DFT results

Task: estimate the AM05 result for Ag2Se [Pnma] (remark: doubtful: it includes the strain energy of another functional's geometry).
Answer: relative energy E_rel (reference: P212121 structure) 13.12 meV atom⁻¹